Computed values

## Cu at the Σ3 (112)[1-10] symmetric tilt grain boundary in fcc Al, substituting on the most open Al site, one solute atom per 0.78 nm²
r2SCAN results
remark: this method missed its lab check
solute segregation energy, referenced to a substitutional site in bulk Al (negative values favour segregation): 0.05 eV